1. BiSbSTe2 [Cm]: MACE-MPA-0 (machine-learned potential) Θ_D (elastic) 109.7 K
2. Ta-W compound TaW6 [Fmmm]: PBEsol Θ_D (elastic) 360.5 K
3. CuAu-ordered In0.5Ga0.5P [P-4m2]: PET-MAD-S 1.6+D3(BJ) (machine-learned potential) Θ_D (elastic) 345.8 K
4. Ba3CdO4 (barium cadmium oxide) [Pm-3m]: MACE-MPA-0 (machine-learned potential) Θ_D (elastic) 293.7 K
5. Zn3InSe3S [P4/mmm]: PET-OMat-S (machine-learned potential) Θ_D (elastic) 287.2 K
6. ordered Mg0.5Cd0.5O [P4/mmm]: CHGNet 0.3.0 (machine-learned potential) Θ_D (elastic) 421.6 K
7. Mn-Fe-Co compound MnFe2Co [P3m1]: PBEsol Θ_D (elastic) 668.7 K
8. ordered Mg0.25Zn0.75Se [Pm-3m]: PBE Θ_D (elastic) 301.6 K